Calculated properties

With HSE06, we obtain for interstitial H near the Si3N4/Si(001) interface (1.5 Å into the amorphous Si3N4 from interface 2, bonded to 1 N at charge +1, bonded to 1 Si at charge -1) (remark: one site in one model; its depth differs with its charge) a net spin magnetic moment in charge state -1 of 0.00 μB, a nearest-neighbor distance of the H atom, to Si, charge state -1 of 1.463 angstrom and an IAO charge of the H atom, charge state -1 of -0.18 e.

Calculations on interstitial O near the HfO2/Si(001) interface (0.5 Å into the amorphous HfO2 from interface 1, the upper (001) face of Si against HfO2, bonded to 1 Hf + 2 Si at charge 0, bonded to 1 Hf + 1 Si at charge -2) with HSE06 (remark: one site in one model) yield a net spin magnetic moment in charge state -2 of 0.00 μB, a nearest-neighbor distance of the O atom, to Si, charge state -2 of 1.598 angstrom and an IAO charge of the O atom, charge state -2 of -0.85 e.

With HSE06, we obtain for an interstitial C atom close to the interface between SiO2 and 4H-SiC(11-20) (2.5 Å into the amorphous SiO2 from interface 2, bonded to 2 O + 1 Si at charge +2, bonded to 2 O + 1 Si at charge -2) (remark: one site in one model; its rebonding leaves an atom further out short of a bond) a net spin magnetic moment in charge state -1 of 1 μB, a nearest-neighbor distance of the C atom, to O, charge state -1 of 1.195 angstrom, an IAO charge of the C atom, charge state -1 of 0.29 e and a maximum Hirshfeld spin moment on a single atom (Si), charge state -1 of 0.48 μB.

Calculations on an O vacancy with added 2 F near the interface of amorphous HfO2 on amorphous SiO2 (2.0 Å into the amorphous HfO2 from interface 1) with HSE06 (remark: one site in one model) yield a net spin magnetic moment in charge state 0 of 0.00 μB.